Simulation summary

| Crystal | Space group | Case | Method | Remark | Result |
|---|---|---|---|---|---|
| MgY₂ScC | P4/mmm | neutral V_C, 30-atom cell | r2SCAN+D3(BJ) | - | mean density of states in a window of roughly ±0.4 eV centred on E_F 0.797 states/eV per atom |
| Sr₂CaIr | Pnma | - | DFT-PBEsol | - | mean density of states in a window of roughly ±0.4 eV centred on E_F 0.541 states/eV per atom; G_H 17.75 GPa; aggregate Young's modulus Y (VRH) 44.68 GPa; ν_VRH 0.259; polycrystalline longitudinal sound velocity 3.211 km s⁻¹; isotropic aggregate V_S 1.832 km s⁻¹ |
| CaNbSi2O7 | C2 | - | DFT-PBEsol | - | mean density of states in a window of roughly ±0.4 eV centred on E_F 0.591 states/eV per atom |
| V5InBC | Imm2 | - | vdW-DF2 | - | mean density of states in a window of roughly ±0.4 eV centred on E_F 0.703 states/eV per atom; ΔH_mix relative to V₅InC₂ (Immm) and V₅InB₂ (Immm) -5.557 meV per atom |
| Sc2AsSe | P4/mmm | - | BEEF-vdW | - | mean density of states in a window of roughly ±0.4 eV centred on E_F 0.417 states/eV per atom |
| RhNi₄Cu₁₅ | P4/mmm | - | BLYP | - | mean density of states in a window of roughly ±0.4 eV centred on E_F 0.725 states/eV per atom |
| LaNiO₂ | P4/mmm | - | MVS | - | mean density of states in a window of roughly ±0.4 eV centred on E_F 0.195 states/eV per atom; DOS spin polarization near E_F 7.45 %; largest on-site spin moment 0.821 Bohr magnetons |
| Al | P31m | Pb_Al (site 1 of 4), 1 in 54 | DFT (LDA) | doubtful | mean density of states in a window of roughly ±0.4 eV centred on E_F 0.458 states/eV per atom |
| ZrAu | P4/mmm | Li substituting for Au, 1 in 16 | DFT-r2SCAN | - | mean density of states in a window of roughly ±0.4 eV centred on E_F 0.964 states/eV per atom |
| Mg₈Ga | I4/mmm | - | MS-PBEl | - | mean density of states in a window of roughly ±0.4 eV centred on E_F 0.394 states/eV per atom |
| TiMo₂VS₈ | P3m1 | - | v2-sregTM | - | mean density of states in a window of roughly ±0.4 eV centred on E_F 0.214 states/eV per atom; DOS spin polarization near E_F -21.64 %; largest on-site spin moment 0.870 Bohr magnetons |
| Zn₂Pt₁₉Ag₁₅ | Cm | far pair | DFT-PBEsol | - | mean density of states in a window of roughly ±0.4 eV centred on E_F 0.707 states/eV per atom |
| Ta₃Nb₄C₂N₅ | P3m1 | S_N (site 1 of 5), 20% S | r2SCAN+SOC | - | mean density of states in a window of roughly ±0.4 eV centred on E_F 0.343 states/eV per atom |
| ScTaFe₄ | F4̄3m | neutral V_Sc, 24-atom cell | DFT-PBEsol | - | mean density of states in a window of roughly ±0.4 eV centred on E_F 0.952 states/eV per atom; DOS spin polarization near E_F -2.34 %; M_tot per cell 21.52 Bohr magnetons; largest on-site spin moment 1.811 Bohr magnetons |
| CuInSn2 | P4/mmm | neutral In vacancy, 32-atom cell | DFT-HSE06 | - | mean density of states in a window of roughly ±0.4 eV centred on E_F 0.339 states/eV per atom |
| Nb₂RuAl₃ | P6₃/mmc | - | optB88-vdW | - | mean density of states in a window of roughly ±0.4 eV centred on E_F 0.675 states/eV per atom |
| Al4Ti3C6 | R-3m | neutral Ti vacancy (site 1 of 2), 52-atom cell | DFT-PBEsol | - | mean density of states in a window of roughly ±0.4 eV centred on E_F 0.250 states/eV per atom |
| Cs₂IrF₆ | Fm3̄m | neutral V_Ir, 36-atom cell | DFT (LDA) | - | mean density of states in a window of roughly ±0.4 eV centred on E_F 1.253 states/eV per atom; DOS spin polarization near E_F -25.93 %; M_tot per cell 5.823 Bohr magnetons; largest on-site spin moment 1.113 Bohr magnetons |
| La₅YIn₆ | C2/m | neutral V_La (site 1 of 3), 24-atom cell | HSE12s | - | mean density of states in a window of roughly ±0.4 eV centred on E_F 0.632 states/eV per atom |
| MnCu₆Ga | Amm2 | Co_Cu (site 2 of 4), 1 in 24 | DFT-r2SCAN | - | mean density of states in a window of roughly ±0.4 eV centred on E_F 0.361 states/eV per atom; DOS spin polarization near E_F -9.33 %; M_tot per cell 0.984 Bohr magnetons; largest on-site spin moment 4.061 Bohr magnetons |
| Mg3Al | Fmmm | - | LAK | - | mean density of states in a window of roughly ±0.4 eV centred on E_F 0.365 states/eV per atom |
| Nb10Mo | C2/m | neutral O interstitial, 33-atom cell | DFT-r2SCAN | - | mean density of states in a window of roughly ±0.4 eV centred on E_F 1.065 states/eV per atom |
| Ta₃B₄ | Immm | Hf_Ta (7-fold site), 1 in 15 | DFT-r2SCAN | - | mean density of states in a window of roughly ±0.4 eV centred on E_F 0.247 states/eV per atom |
| La₂Ru₃Fe | R3̄m | Ba_La, 1 in 8 | DFT-PBEsol | - | mean density of states in a window of roughly ±0.4 eV centred on E_F 1.188 states/eV per atom; DOS spin polarization near E_F -21.13 %; M_tot per cell 9.829 Bohr magnetons; largest on-site spin moment 2.430 Bohr magnetons |